Computed values

Formula; Case; Functional; Remark; Result
wurtzite AlN; Be dopant on an Al site adjacent to an Y dopant on an Al site (Be(Al)–Y(Al)), charge 0, spin 1/2, about C1 symmetry, nucleus: N with 1 Be at 1.79 Å and 3 Al at 1.88 to 1.89 Å, 2.61 Å from the atom with the most spin; PBEsol on HSE06 geometries; -; "isotropic ¹⁴N hyperfine coupling a 13.7 MHz; axial ¹⁴N hyperfine coupling b (A∥ = a + 2b) 9.19 MHz; quadrupole coupling eQVzz/h of ¹⁴N 1.37 MHz; net spin on the atom (in its Voronoi cell) 0.184 electrons"
wurtzite GaN; In dopant on a Ga site adjacent to a Mg dopant on a Ga site (In(Ga)–Mg(Ga)), charge 0, spin 1/2, about C1 symmetry, nucleus: N with 2 Ga at 1.89 Å, 1 Mg at 2.03 Å and 1 In at 2.07 Å, 3.24 Å from the atom with the most spin; HSE06 hybrid DFT; "may not be the lowest state of this charge; the cell is far too small for this state; sensitive to the k-mesh"; "isotropic ¹⁴N hyperfine coupling a 1.01 MHz; axial ¹⁴N hyperfine coupling b (A∥ = a + 2b) 2.18 MHz; quadrupole coupling eQVzz/h of ¹⁴N -1.88 MHz; field-gradient asymmetry η 0.27; net spin on the atom (in its Voronoi cell) 0.041 electrons; net s spin on the atom (in its PAW sphere) 0.001 electrons"
h-BN; Si dopant on a B site adjacent to a Si dopant on a B site (Si(B)–Si(B)), at the measured lattice, charge +1, spin 1/2, about C1 symmetry, nucleus: N with 2 B at 1.43 to 1.44 Å and 1 Si at 1.70 Å, 1.7 Å from the atom with the most spin; r2SCAN on HSE06 geometries; in a test radical the isotropic part was over 25% off the all-electron value; "isotropic ¹⁴N hyperfine coupling a 20.8 MHz; axial ¹⁴N hyperfine coupling b (A∥ = a + 2b) 3.22 MHz"
β-Si3N4; interstitial Rh (Rh(i)), charge 0, spin 1/2, about C1 symmetry, nucleus: N with 3 Si at 1.74 to 1.76 Å and 1 Rh at 2.43 Å, 2.43 Å from the atom with the most spin; PBEsol on HSE06 geometries; -; "isotropic ¹⁴N hyperfine coupling a 3.08 MHz; axial ¹⁴N hyperfine coupling b (A∥ = a + 2b) 1.35 MHz; quadrupole coupling eQVzz/h of ¹⁴N -1.33 MHz; net spin on the atom (in its Voronoi cell) 0.020 electrons"